DFT results

O vacancy in a-InGaZnO<sub>4</sub> (quench rate 3 K/ps), mean over O sites bonded to 1 Ga + 2 Zn
functional: r²SCAN
remark: a learned potential made the glass; not checked against measurements
energy referenced to the average over O sites, charge +2: 0.15 eV

H interstitial in 5:1:6 (In:Ga:Zn) amorphous In-Ga-Zn oxide, mean over O sites bonded to 3 In
functional: r²SCAN
remark: a learned potential made the glass; not checked against measurements
energy referenced to the average over O sites, charge +1: -0.24 eV

an O vacancy in amorphous Ga-Zn oxide (Ga:Zn = 2:1), mean over O sites bonded to 1 Ga + 3 Zn
functional: r²SCAN
remark: a learned potential made the glass; not checked against measurements
energy referenced to the average over O sites, charge +2: -0.22 eV

interstitial H in amorphous Ga-Zn oxide (Ga:Zn = 1:1), mean over O sites bonded to 3 Ga + 1 Zn
functional: r²SCAN
remark: a learned potential made the glass; not checked against measurements
energy referenced to the average over O sites, charge +1: 0.26 eV

an O vacancy in amorphous In-Ga-Zn oxide (In:Ga:Zn = 1:1:4), mean over O sites bonded to 1 In + 1 Ga + 1 Zn
functional: r²SCAN
remark: a learned potential made the glass; not checked against measurements
energy referenced to the average over O sites, charge +2: -0.05 eV

an O vacancy in amorphous In-Zn oxide (In:Zn = 2:1), mean over O sites bonded to 4 Zn
functional: r²SCAN
remark: a learned potential made the glass; not checked against measurements
energy referenced to the average over O sites, charge +2: 0.01 eV

an O vacancy in amorphous In-Ga-Zn oxide (In:Ga:Zn = 2:3:1), mean over O sites bonded to 1 Ga + 2 Zn
functional: r²SCAN
remark: a learned potential made the glass; not checked against measurements
energy referenced to the average over O sites, charge +2: 0.04 eV

missing oxygen atom in amorphous In-Ga-Zn oxide with In, Ga and Zn in the atomic ratio 5:1:3, mean over O sites bonded to 1 In + 1 Ga + 2 Zn
functional: r²SCAN
remark: a learned potential made the glass; not checked against measurements
energy referenced to the average over O sites, charge +2: 0.07 eV

H interstitial in 3:2:1 (In:Ga:Zn) amorphous In-Ga-Zn oxide, mean over O sites bonded to 3 In
functional: r²SCAN
remark: a learned potential made the glass; not checked against measurements
energy referenced to the average over O sites, charge +1: -0.30 eV

an O vacancy in amorphous In-Ga-Zn oxide (In:Ga:Zn = 2:1:1), mean over O sites bonded to 3 In + 1 Zn
functional: r²SCAN
remark: a learned potential made the glass; not checked against measurements
energy referenced to the average over O sites, charge +2: -0.11 eV

missing oxygen atom in amorphous In-Ga-Zn oxide with In, Ga and Zn in the atomic ratio 2:1:3, mean over O sites bonded to 1 In + 2 Ga
functional: r²SCAN
remark: a learned potential made the glass; not checked against measurements
energy referenced to the average over O sites, charge +2: 0.13 eV

H interstitial in 1:3:6 (In:Ga:Zn) amorphous In-Ga-Zn oxide, mean over O sites bonded to 1 Ga + 2 Zn
functional: r²SCAN
remark: a learned potential made the glass; not checked against measurements
energy referenced to the average over O sites, charge +1: -0.18 eV

H interstitial in 1:3:2 (In:Ga:Zn) amorphous In-Ga-Zn oxide, mean over O sites bonded to 2 In + 1 Zn
functional: r²SCAN
remark: a learned potential made the glass; not checked against measurements
energy referenced to the average over O sites, charge +1: -0.45 eV

an O vacancy in amorphous In-Ga-Zn oxide (In:Ga:Zn = 4:2:3), mean over O sites bonded to 2 In + 2 Zn
functional: r²SCAN
remark: a learned potential made the glass; not checked against measurements
energy referenced to the average over O sites, charge +2: -0.06 eV

H interstitial in 1:4:1 (In:Ga:Zn) amorphous In-Ga-Zn oxide, mean over O sites bonded to 1 In + 3 Ga
functional: r²SCAN
remark: a learned potential made the glass; not checked against measurements
energy referenced to the average over O sites, charge +1: 0.25 eV

H interstitial in an amorphous In-Ga mixed oxide (In:Ga = 1:5 by moles of metal), mean over O sites bonded to 1 In + 2 Ga
functional: r²SCAN
remark: a learned potential made the glass; not checked against measurements
energy referenced to the average over O sites, charge +1: -0.05 eV